DFT (r2SCAN) gives an O atom (bonded to 1 In and 3 Zn; 3.81 Å from the defect) at an O vacancy holding one H (charge +1; as H on metal; the missing O was bonded to 1 In, 1 Ga and 1 Zn; nearest metals In at 1.8 Å, Zn at 2.5 Å, Ga at 2.6 Å, In at 3.2 Å and Zn at 3.4 Å) in amorphous phase of In-Ga-Zn-O with 1:1:4 cation stoichiometry (remark: such values missed their lab check; a learned potential made the glass; the sign means little, as η is near 1) a quadrupole coupling C_Q of ¹⁷O of -2.49 MHz and a field-gradient asymmetry η of 0.92.
rev-vdW-DF2 gives the elementary step CH2CCHCCH2* + * → CH2CCHCCH* + H* on θ-CuAl2(001) with Al termination (remark: this method missed its lab check) an activation barrier from the adsorbed reactant of 1.12 eV.
r2SCAN+rVV10 gives [AlMe2(OiPr)]2 adsorbed on α-cristobalite SiO2(101) with 4.9 single silanols per nm² (adsorbed without dissociation, 0.61/nm²) a net Bader charge on the adsorbate of 0.07 e and a vacuum level shift on adsorption of -0.31 eV.
TASK gives interstitial hydrogen close to the interface of a HfO2/SiO2 bilayer on (001)-oriented Si0.5Ge0.5 biaxially strained to the Si lattice constant (6.7 Å into the Si0.5Ge0.5 from interface 1, the upper (001) face of Si0.5Ge0.5 against SiO2, bonded to 1 Ge + 1 Si at charge +1, bonded to 1 Si at charge -1) (remark: one site in one model; includes a wider rearrangement of the stack; its depth differs with its charge; the same calculation in HSE06 missed its lab check) a transition level above valence band of Si0.5Ge0.5 (+1/-1) of 0.17 eV.
LAK on r2SCAN geometries predicts that an O atom (bonded to 1 In and 2 Ga; 3.13 Å from the defect) at interstitial H (charge -1; as a hydroxyl; nearest metals Ga at 2.6 Å, In at 2.6 Å, In at 2.6 Å, In at 2.7 Å and In at 3.2 Å) in amorphous indium-gallium oxide (1:1 In:Ga) (remark: such values missed their lab check; a learned potential made the glass; it may ionize in a larger cell; metals trap two of the electrons, and in HSE06 such forms are almost never as stable as charge +1; the sign means little, as η is near 1) has a quadrupole coupling C_Q of ¹⁷O of 3.80 MHz.
DFT (r2SCAN) predicts that an O atom (bonded to 3 In and 1 Zn; 2.71 Å from the defect) at an O vacancy (charge 0; the missing O was bonded to 2 In and 2 Zn; nearest metals In at 1.8 Å, In at 2.2 Å, Zn at 2.5 Å and Zn at 2.6 Å) in a-InGaZnO4 at a low density of 5.24 g/cm³ (remark: such values missed their lab check; a learned potential made the glass) has a quadrupole coupling C_Q of ¹⁷O of -1.73 MHz and a field-gradient asymmetry η of 0.15.
rev-vdW-DF2//r2SCAN+rVV10 predicts that the ligand transfer F* + SiHCl(CH3)2 → Cl* + SiHF(CH3)2, which hands Cl to a top Hf atom (originally bonded to 6 F) on HfF4 (100) surface (1.52 nm² slab cell) (remark: not checked against measurements) has an adsorption energy before reaction (negative if bound) of -0.79 eV, a reaction energy (from the separated reactants to the separated products) of -0.11 eV, a reaction energy (from the separated reactants to the adsorbed products, before desorption) of -0.76 eV and a desorption energy of the gaseous product of 0.65 eV.
harmonic transition-state theory on RPBE//rev-vdW-DF2 predicts that dissociation of adsorbed CH3CH2CH3 into CH3CH2CH2* and H* on Al-terminated Al3Ta(110) has a log10 of the backward rate constant in s⁻¹ (300 °C, per site at unit coverages) of 3.5 and a log10 of the reaction probability per collision from the gas (300 °C) of -19.5.
a collision-limit estimate on ωB97M(2)//PBE0-D3(BJ) gives the gas-phase reaction CoCp(chd) → Co(chd) + Cp (chd: 1,3-cyclohexadiene) (remark: not checked against measurements; far from the other functionals; a ground state's spin is unsure) a log10 of an upper bound on the high-pressure rate constant in s⁻¹ (200 °C) of -48.1, a log10 of an upper bound on the high-pressure rate constant in s⁻¹ (300 °C) of -36.0 and a log10 of an upper bound on the high-pressure rate constant in s⁻¹ (400 °C) of -27.5.
optB88-vdW//r2SCAN+rVV10 predicts that the reaction HfCl4 → HfCl3* + Cl* at a full inhibitor layer of aniline (bound by aniline + OH* → C6H6N* + H2O; 3.6 per nm²) on native cobalt oxide, modelled as wurtzite CoO(0001) with 5.7 bridging OH/nm² (in-plane cell area 1.40 nm²) (remark: not checked against measurements; from a constrained structure, not a true saddle; the constraint may raise the top; this method nearly closes the oxide's gap) has a transition-state energy (relative to the separated reactants) of -2.05 eV, an activation barrier (from the adsorbed state) of 0.51 eV and a shift of the transition-state energy by the inhibitor (inhibited less uninhibited surface, each at its best site) of 0.50 eV.
r2SCAN+rVV10 gives the reaction O-[C3H9Si]* + GaMe3 → O-GaMe2* + [C3H9Si]Me (GaMe3 = trimethylgallium) at a full inhibitor layer of (dimethylamino)trimethylsilane (bound by SiMe3(NMe2) + H* → SiC3H9* + C2H7N; 2.7 per nm²) on amorphous Al2O3 with 7.2×10¹⁴ OH/cm² (in-plane cell area 1.11 nm²) (remark: one patch of a glass that a learned potential made; the slab has a lower form) a Bader charge of the reacting O atom at the transition state of -1.60 e, a Bader charge of the reacting Si atom at the transition state of 2.96 e, a Bader charge of the reacting Ga atom at the transition state of 1.49 e and a Bader charge of the reacting C atom at the transition state of -0.62 e.
ωB97M-V//ωB97X-D3(BJ) gives the gas-phase dissociative ionization e⁻ + ZrEtCl → ZrCl⁺ + C2H5 + 2 e⁻ (remark: not checked against measurements; a ground state's spin is unsure) a thermochemical threshold energy at 0 K of 9.48 eV.
HSE06 on r2SCAN geometries predicts that an H atom (neighbours Ga at 1.59 Å (which has 3 O), In at 1.97 Å (5 O); nearest O at 2.64 and 2.69 Å) at an O vacancy holding one H (charge 0; as H on metal; the missing O was bonded to 1 In and 2 Ga; nearest metals Ga at 1.9 Å, In at 2.1 Å, Ga at 2.6 Å, Zn at 2.7 Å and In at 3.3 Å) in amorphous phase of In-Ga-Zn-O with 1:2:1 cation stoichiometry (remark: not checked against measurements; a learned potential made the glass; this form is never the stable one in HSE06) has an isotropic ¹H hyperfine coupling of 7.5 MHz, a principal ¹H hyperfine value (smallest in size) of 4.6 MHz, a principal ¹H hyperfine value (middle in size) of 5.6 MHz and a principal ¹H hyperfine value (largest in size) of 12.2 MHz.
transition-state theory on r2SCAN-D4//PBE0-D3(BJ) predicts that the gas-phase reaction PH2(NEt2) → PH3 + EtN=CHMe (remark: not checked against measurements) has a log10 of the high-pressure rate constant in s⁻¹ (200 °C) of -19.1, a log10 of the high-pressure rate constant in s⁻¹ (300 °C) of -13.4 and a log10 of the high-pressure rate constant in s⁻¹ (400 °C) of -9.3.
r2SCAN+rVV10 gives Pca2_1 ZrO2:(Y,Ce) with 12.5% Y and 6.25% Ce on the cation sublattice and 3.12% charge-compensating V_O on the O sublattice (stress-free, Zr26Y4Ce2O62 SQS supercell, one configuration) (remark: not checked against measurements; the polar phase is strongly distorted) a mean optical permittivity of 5.01.
optB88-vdW//rev-vdW-DF2 gives C2H4 adsorbed on Si-terminated NbSi2(10-12) (remark: the same calculation in rev-vdW-DF2 missed its lab check on binding energies) a harmonic free energy of adsorption at 10 Pa (200 °C) of 0.17 eV, a harmonic free energy of adsorption at 10 Pa (300 °C) of 0.43 eV and a harmonic free energy of adsorption at 10 Pa (400 °C) of 0.69 eV.
scalar-relativistic r2SCAN gives an isolated system of one neutral chromium atom and one neutral iridium atom (lowest-energy state found, ratio of the interatomic potential to the unscreened nuclear repulsion) (remark: not checked against measurements) a screening function (0.7 Å apart) of 0.0184, a screening function (0.8 Å apart) of 0.0119 and a screening function (0.9 Å apart) of 0.00775.
CCSD(T)//ωB97X-D3(BJ) predicts that the gas-phase dissociative electron attachment e⁻ + Ta(NtBu)H → TaH⁻ + NtBu (remark: not checked against measurements; a ground state's spin is unsure; lacks the spin-orbit correction) has a thermochemical threshold energy at 0 K of 5.40 eV.
ωB97X-D3(BJ) gives gaseous SiH2⁻ (doublet, anion of: silylene) a Si-H distance (center to ligand) of 1.546 Å and a H-Si-H angle of 93 degrees.
DFT (r2SCAN) predicts that the •Si≡Si3 defect near the HfSiO4/Si(001) interface (0.5 Å into the Si from interface 2, the lower (001) face of Si against HfSiO4, total charge +1, reaction: Si-H + H in a bond of the channel → bare Si + H2) (remark: one path at one site in one model; the H2 is bound to the site; the same calculation in HSE06 missed its lab check) has a forward barrier of 0.73 eV, a reverse barrier of 0.51 eV and a reaction energy (final less initial state) of 0.22 eV.
ωB97M-V//ωB97X-D3(BJ) predicts that gaseous S2 (name: disulfur) (remark: not checked against measurements) has a vertical ionization energy of 9.43 eV, a vertical electron affinity of 1.48 eV and an anion vertical detachment energy of 1.82 eV.
ωB97M-V//ωB97X-D3(BJ) predicts that gaseous IrOCl (name: chlorooxoiridium) (remark: not checked against measurements; a ground state's spin is unsure; spin-contaminated) has an anion vertical detachment energy of 2.83 eV.
rev-vdW-DF2 predicts that the decomposition of surface-bound SiH4 to surface-bound SiH3 and H on Mo(110) with 5.3 coadsorbed Cl atoms per nm² (slab cell with a surface area of 1.12 nm²) (remark: this method missed its lab check on clean surfaces' barriers; the layer rearranges into a higher form than its reference, and a lower one may exist) has a reverse activation barrier from the separately adsorbed products of 0.56 eV and an energy of the transition state relative to the gas-phase reactant of -1.61 eV.
rev-vdW-DF2 gives Zr(CH3)2Cp adsorbed on Si-terminated ZrSi2(021) (axes c < a < b) a shortest bond from adsorbate Zr to surface Si of 2.71 Å, a shortest bond from adsorbate Zr to surface Zr of 3.55 Å, a shortest bond from adsorbate C to surface Si of 1.98 Å, a shortest bond from adsorbate C to surface Zr of 2.79 Å, a longest Zr-C bond length within the adsorbate of 2.67 Å and a Zr-H bond length within the adsorbate of 2.26 Å.
harmonic transition-state theory on r2SCAN+rVV10//rev-vdW-DF2 predicts that the WF6* + B* → WF5* + BF* step on the (110) surface of W (remark: the same calculation in rev-vdW-DF2 missed its lab check on barriers; an adsorbed state has a lower form, perhaps behind a barrier; DFT didn't follow the whole path) has a log10 of the forward rate constant in s⁻¹ (200 °C, per site at unit coverages) of 5.5, a log10 of the forward rate constant in s⁻¹ (300 °C, per site at unit coverages) of 6.7 and a log10 of the forward rate constant in s⁻¹ (400 °C, per site at unit coverages) of 7.4.
ωB97X-D3(BJ) gives gaseous MoCl2 (name: molybdenum dichloride) a harmonic wavenumber (mode 1 of 3 in ascending order) of 74 cm-1, a harmonic wavenumber (mode 2 of 3 in ascending order) of 383 cm-1 and a harmonic wavenumber (mode 3 of 3 in ascending order) of 429 cm-1.
B3LYP-D4/C-PCM gives the transition state in the aqueous cleavage of the Zr-N bond of ZrF3-NHZr(OH)3 (a cluster model of the oxidised surface of a nitride of Zr) by acid hydrolysis with H3O⁺ (3 further explicit waters, etchant at 1 mol/L, hydrolysis; at this point: Zr-N breaks) a Zr-N distance (bond to the leaving group) of 3.367 Å and a magnitude of the imaginary frequency of 83 cm-1.
DD-PBE0 predicts that missing oxygen atom in amorphous In-Ga-Zn oxide with In, Ga and Zn in the atomic ratio 2:1:1 (remark: a learned potential made the glass; not checked against measurements) has a standard deviation over sites of the lowest single-hop barrier (charge +2, the vacancy moves) of 0.27 eV.
transition-state theory on ωB97M-V//r2SCAN+rVV10 gives the reaction GeH4 → GeH3* + H* (with the H going to the surface's N, opening one of the surface's Si-N bonds) on amorphous Si3N4 with surface densities of 4.3 NH2 and 4.3 NH per nm² (surface cell area 1.16 nm², p = 10 Pa) (remark: r2SCAN+rVV10 missed its lab check on sticking probabilities; its edge-sharing tetrahedra may be unusually reactive; one patch of a glass that a learned potential made; the slab has a lower form) a Arrhenius activation energy of the reaction from the adsorbed state (250 °C) of 1.29 eV, a log10 of the rate constant of the reaction from the adsorbed state in s⁻¹ (250 °C) of -0.2, a log10 of the reverse rate constant in s⁻¹ (250 °C) of 5.2 and a log10 of the forward rate per site in s⁻¹, ignoring the reverse reaction (250 °C) of -7.7.
HSE06 on r2SCAN+rVV10 geometries predicts that vacancy-compensated In-doped Pca2₁ HfO2, In on 6.25% of cation sites and vacancies on 1.56% of O sites ((001) film, in-plane biaxial strain -2%, a single quasi-random Hf30In2O63 configuration) (remark: not checked against measurements) has a calculated band gap (counting any defect levels) of 5.0 eV.
DFT (r2SCAN) predicts that cleavage on the (110) plane of ZrC (zirconium(IV) carbide) [Fm-3m] (cleavage across an interplanar gap of 1.67 Å, exposing Zr and C atoms on each side) has a traction (at a rigid opening of 0.15 Å) of 22.5 GPa, a traction (at a rigid opening of 0.3 Å) of 36.0 GPa, a traction (at a rigid opening of 0.45 Å) of 43.0 GPa, a traction (at a rigid opening of 0.6 Å) of 45.3 GPa, a traction (at a rigid opening of 0.8 Å) of 43.7 GPa and a traction (at a rigid opening of 1.05 Å) of 38.1 GPa.
hybrid DFT (HSE06) gives an O vacancy with added F near the interface of SiO2 on Si0.75Ge0.25(001) strained to Si (1.8 Å from interface 1 on the amorphous SiO2 side) (remark: one site in one model; not checked against measurements) a binding energy (positive if bound) relative to interstitial F 5.3 Å into the amorphous SiO2 (Fermi level at the CBM of Si0.75Ge0.25) of 0.78 eV.